Computed values

According to mBEEF, Zr$_{7}$Au (space group P4/mmm, tetragonal) has a volume of 21.5 Å³ per atom.

At the LDA level, GePTe$_{3}$ (space group R$\bar{3}$, rhombohedral) (under biaxial strain of +1.5% in the (0001) plane) shows a lowest optical phonon at the zone centre (negative if imaginary) of 58.23 cm⁻¹.

At the PET-OMat-S (machine-learned potential) level, rubidium dichloroiodide (space group R$\bar{3}$m, rhombohedral) shows a shear modulus (Hill average) of 1.55 GPa, a Young's modulus (Hill average) of 4.41 GPa, an elastic constant C11 of 11.43 GPa, an elastic constant C12 of 10.45 GPa, an elastic constant C13 of 7.48 GPa and an elastic constant C33 of 11.17 GPa.

At the r2SCAN level, SrAl$_{4}$ (space group I4/mmm, tetragonal) shows a calculated band gap of 0.00 eV.

According to mBEEF, rhombohedral perovskite lanthanum chromium oxide (remark: not the ground state) has a magnetic moment of 0.60 μB per atom.

At the PBEsol level, cadmium thioaluminate (space group P$\bar{4}$2m, tetragonal) shows a lowest optical phonon at the zone centre (negative if imaginary) of 82.32 cm⁻¹.

According to HSE06, TiAlSb (space group P4/nmm, tetragonal) (in the TiGaSb lattice) has a calculated band gap of 0.00 eV.

According to HSE06, Mn$_{2}$NiPt$_{9}$ (space group P$\bar{3}$m1, trigonal) (under biaxial strain of +0.8% in the (0001) plane) has a density of states within about 0.4 eV of the Fermi level of 0.585 states/eV per atom, a spin polarisation near the Fermi level of -6.95 % and a largest spin moment on one atom of 4.370 μB.